First-principles data

r²SCAN run on K2CdSiSe4 [I-4], (100) surface, 3.8 Å film (remark: doubtful: it includes the strain energy of another functional's geometry) finished: E_surf = 0.34 J m-2
PBEsol run on CoNiGeSi [Pmm2], (110) surface, 6.7 Å film (remark: doubtful: the cell's symmetry or starting geometry may have kept it from a lower structure) finished: E_surf = 1.30 J m-2